Simulation summary

Within PBEsol, Zr diffusion along the coincidence interface of Ru(0001) with Ti-terminated TiN(111) (16:13 coincidence cell, rotation angle 13.9°, TiN strained by 0.3% and 0.3%) (remark: the same calculation in r2SCAN missed its lab check; an idealized interface) is found to have a migration energy of the substitutional zirconium–ruthenium vacancy complex along [2-1-10] of 2.74 eV and a migration energy of the substitutional zirconium–ruthenium vacancy complex along [01-10] of 2.74 eV.